Computed values

- aqueous [InF6]³⁻, octahedral, singlet: B3LYP-D4/C-PCM with 12 explicit outer waters av. In–F bond distance 2.114 Å, H-bond count with outer waters (solute as donor) 0.00, number of H-bonds accepted by the solute from the outer waters 10